First-principles data

## Zn3SeO6 in R3
r2SCAN results
crystallographic density Dx: 6.16 g/cc
energy above the lowest-energy combination of other phases: 75 meV atom⁻¹
cohesive energy Ec: 3.60 eV atom⁻¹

## Mn2Zn in I4/mmm
r2SCAN results
crystallographic density Dx: 6.80 g/cc
energy above the lowest-energy combination of other phases: -19 meV atom⁻¹
cohesive energy Ec: 2.74 eV atom⁻¹
DOS at the Fermi level: 0.63 per eV per atom

## Rb2Mg(CO3)2 in R-3m
r2SCAN+rVV10 results
crystallographic density Dx: 3.72 g/cc
energy above the lowest-energy combination of other phases: 6 meV atom⁻¹
cohesive energy Ec: 5.35 eV atom⁻¹

## NaInTe2 in I4/mcm
r2SCAN results
crystallographic density Dx: 5.14 g/cc
energy above the lowest-energy combination of other phases: 9 meV atom⁻¹
cohesive energy Ec: 2.75 eV atom⁻¹

## K3SiTe3 in C2/m
r2SCAN+rVV10 results
crystallographic density Dx: 3.43 g/cc
energy above the lowest-energy combination of other phases: -83 meV atom⁻¹
cohesive energy Ec: 3.13 eV atom⁻¹
experimental value: density = 3.36 g/cm³ (monoclinic, directly measured)

## MnCl3 in C2/c
r2SCAN+U results
crystallographic density Dx: 3.00 g/cc
energy above the lowest-energy combination of other phases: 79 meV atom⁻¹
DOS at the Fermi level: 0.06 per eV per atom

## RbGeBr3 in R3m
r2SCAN+rVV10 results
crystallographic density Dx: 3.93 g/cc
energy above the lowest-energy combination of other phases: 20 meV atom⁻¹
cohesive energy Ec: 3.04 eV atom⁻¹

## HBr3 in P2_1
r2SCAN+rVV10 results
crystallographic density Dx: 3.76 g/cc
cohesive energy Ec: 1.82 eV atom⁻¹

## Na2Pd4As2Cl in R-3m
r2SCAN results
crystallographic density Dx: 6.13 g/cc
cohesive energy Ec: 3.58 eV atom⁻¹
DOS at the Fermi level: 0.352 per eV per atom

## Cs2Ni2CrS4 in Cmcm
PBE results
crystallographic density Dx: 3.93 g/cc
cohesive energy Ec: 3.81 eV atom⁻¹

## AlHSe in P2_1/c
r2SCAN+rVV10 results
crystallographic density Dx: 3.53 g/cc
cohesive energy Ec: 3.50 eV atom⁻¹

## Rb2TaSbO6 in C2/m
r2SCAN results
crystallographic density Dx: 5.68 g/cc
energy above the lowest-energy combination of other phases: 1 meV atom⁻¹
cohesive energy Ec: 5.20 eV atom⁻¹

## BeCN2 in I-4m2
r2SCAN results
crystallographic density Dx: 2.15 g/cc
cohesive energy Ec: 5.79 eV atom⁻¹

## ZrOsGa in P-62m
PBE results
crystallographic density Dx: 11.27 g/cc
cohesive energy Ec: 6.20 eV atom⁻¹
DOS at the Fermi level: 0.82 per eV per atom

## LiCa2YO4 in Fmmm
r2SCAN results
crystallographic density Dx: 3.78 g/cc
cohesive energy Ec: 5.80 eV atom⁻¹

## LaMgBeH7 in P4_1
r2SCAN results
crystallographic density Dx: 3.28 g/cc
energy above the lowest-energy combination of other phases: 55 meV atom⁻¹
cohesive energy Ec: 2.91 eV atom⁻¹

## Cs2PdI5Br in Fmm2
r2SCAN results
crystallographic density Dx: 4.86 g/cc
energy above the lowest-energy combination of other phases: 16 meV atom⁻¹
cohesive energy Ec: 2.42 eV atom⁻¹

## SrCaLu2O5 in Cmcm
r2SCAN results
crystallographic density Dx: 7.28 g/cc
energy above the lowest-energy combination of other phases: 25 meV atom⁻¹
cohesive energy Ec: 6.49 eV atom⁻¹

## BaCdAsF in P4/nmm
r2SCAN results
crystallographic density Dx: 6.08 g/cc
energy above the lowest-energy combination of other phases: -20 meV atom⁻¹
cohesive energy Ec: 3.81 eV atom⁻¹

## NiMnFeO4 in Imma
r2SCAN+U results
crystallographic density Dx: 5.30 g/cc
energy above the lowest-energy combination of other phases: 21 meV atom⁻¹

## BeB2O4 in Cmc2_1
r2SCAN results
crystallographic density Dx: 3.26 g/cc
cohesive energy Ec: 6.53 eV atom⁻¹

## Ra2TiTcO6 in Amm2
r2SCAN+rVV10 results
crystallographic density Dx: 8.57 g/cc
energy above the lowest-energy combination of other phases: 11 meV atom⁻¹
cohesive energy Ec: 6.08 eV atom⁻¹

## MnCuGe in F-43m
PBE results
crystallographic density Dx: 6.66 g/cc
energy above the lowest-energy combination of other phases: 186 meV atom⁻¹
cohesive energy Ec: 3.61 eV atom⁻¹
DOS at the Fermi level: 0.27 per eV per atom

## cubic SrCoO3
r2SCAN+U results
crystallographic density Dx: 5.77 g/cc
DOS at the Fermi level: 0.22 per eV per atom
experimental value: density = 5.605 g/cm³ (perovskite, from unit-cell volume)